DFT results

When Ac2NiTcO6 [P2/c] is calculated with r2SCAN+U, the calculated band gap is 0.8 eV.

When RbSc2Cl2F5 [I4/mmm] (temperature: 200) is calculated with Boltzmann equation in PET-MAD, on a structure that the potential relaxed and DFT didn't, the mean lattice thermal conductivity κ_L at 200 K (BTE, machine learning potential) is 3.20 W/m-K, the BTE-calculated κ_latt in the direction of easiest heat flow at 200 K (ML interatomic potential) is 4.69 W/m-K, the average isotopically pure lattice thermal conductivity at 200 K (BTE, machine-learning potential) is 3.22 W/m-K, the MLIP-predicted mean relative line width of the phonon modes at 200 K from the Peierls-Boltzmann equation is 4.4 %, the fractional contribution of the wave-like channel to κ_ph at T = 200 K from the BTE using a machine-learning potential (MLP) is 7 % and the four-phonon scattering rate normalized to the total rate for heat-carrying phonons at 200 K (BTE with MLP force constants) is 12 %.